Calculated properties

We ran PBEsol on Ba₄Si₂N₄Br₂ICl in P1, No. 1 and found that its E_f is -1.35 eV atom⁻¹.

When Ba₂PtNiSe₆ in Fm-3m, No. 225 is calculated with SCAN (remark: doubtful: it includes the strain energy of another functional's geometry), the E_f is -0.90 eV atom⁻¹.

We ran MACE-MPA-0 (machine-learned potential) on EuHg₂ in P6/mmm, No. 191 and found that its E_f is -0.48 eV atom⁻¹.

We ran PET-OMat-S (machine-learned potential) on Co₃Ni₂Cu in P4mm, No. 99 and found that its E_f is 0.05 eV atom⁻¹.

We ran MS-B86bl on In₂AlS₄ in I-4, No. 82 and found that its E_f is -0.59 eV atom⁻¹.

We ran HSE06 on Ti₄AuZn₃ in P4/mmm, No. 123 (remark: doubtful: it includes the strain energy of another functional's geometry) and found that its E_f is -0.17 eV atom⁻¹.

When NbCoGe in Pnma is calculated with r2SCAN, the E_f is -0.44 eV atom⁻¹.

When Zr₄Li in C2/m, No. 12 is calculated with SOGGA, the E_f is 0.13 eV atom⁻¹.